Computed values

CoRh₂Ir (I4̄m2, #119) by rMS-RPBEl (remark: doubtful: it includes the strain energy of another functional's geometry) -> ΔHf -0.01 eV/atom
Al₄BP₅ (I4̄m2, #119) by r2SCAN+rVV10 (remark: doubtful: it includes the strain energy of another functional's geometry) -> ΔHf -0.52 eV/atom
PdAuIn₄ (P4/mmm, #123) by WC -> ΔHf -0.28 eV/atom
Hg5STe4 (R3m) by PET-MAD-S 1.6 (machine-learned potential) -> ΔHf -0.19 eV/atom
Ba₂CuPtGe₆ (Amm2, #38) by OFR2 -> ΔHf -0.53 eV/atom
Pd₂Ag₂Al (I4/mmm, #139) by PET-MAD-S 1.6 (machine-learned potential) -> ΔHf -0.49 eV/atom
ordered CdGeP₀.₅Sb₀.₅As (C2, #5) by DFT (LDA) (remark: doubtful: it includes the strain energy of another functional's geometry) -> ΔHf -0.01 eV/atom
ordered BaHf₀.₅Ti₀.₅RhP₂ (C222, #21) by mBEEF -> ΔHf -1.16 eV/atom